First-principles data

HfMnAs2 (#187) | r²SCAN with spin–orbit coupling | magnetic anisotropy constant -0.46 MJ/m³ | magnetic anisotropy energy -0.22 meV per magnetic atom